{"compound": "zincblende indium(III) phosphide", "system": "substitutional Ga on the P site, charge -1, spin 1/2, about C1 symmetry, nucleus: P with 4 In at 2.56 to 2.57 Å, 4.24 Å from the atom with the most spin", "method": "PBEsol on HSE06 geometries", "remark": "the isotropic part lacks core polarization; in a test radical the isotropic part was over 25% off the all-electron value", "A_iso(³¹P) [MHz]": 56.5, "anisotropic part of the ³¹P hyperfine tensor, (A∥ − a_iso)/2 [MHz]": 18.7}
{"compound": "4H-silicon carbide", "system": "pair made of substitutional P on the Si site and substitutional Be on the Si site, 4H polytype, charge 0, spin 1/2, on the hexagonal site of Si and the quasi-cubic site of Si, about C1 symmetry, nucleus: P with 4 C at 1.78 to 1.84 Å, part of the defect, 4.51 Å from the atom with the most spin", "method": "hybrid DFT (HSE06)", "remark": "the isotropic part lacks core polarization", "A_iso(³¹P) [MHz]": 0.12, "anisotropic part of the ³¹P hyperfine tensor, (A∥ − a_iso)/2 [MHz]": 1.06}
{"compound": "zircon-type ZrSiO4", "system": "substitutional P on the Si site, charge -2, spin 1/2, about C1 symmetry, nucleus: P with 3 O at 1.65 to 1.83 Å and 1 Si at 2.45 Å, part of the defect and with the most spin", "method": "PBEsol on HSE06 geometries", "remark": "this charge is never the stable one; the isotropic part lacks core polarization; in a test radical the isotropic part was over 25% off the all-electron value", "A_iso(³¹P) [MHz]": 1520, "anisotropic part of the ³¹P hyperfine tensor, (A∥ − a_iso)/2 [MHz]": 156}
{"compound": "zincblende gallium(III) phosphide", "space_group": "F-43m", "system": "pair made of substitutional O on the P site and substitutional N on the P site, charge 0, spin 1/2, about Cs symmetry, nucleus: P with 4 Ga at 2.36 Å, 6.02 Å from the atom with the most spin, mean of 2 alike", "method": "PBEsol on HSE06 geometries", "remark": "the isotropic part lacks core polarization; in a test radical the isotropic part was over 25% off the all-electron value", "A_iso(³¹P) [MHz]": 40.8, "anisotropic part of the ³¹P hyperfine tensor, (A∥ − a_iso)/2 [MHz]": 5.20}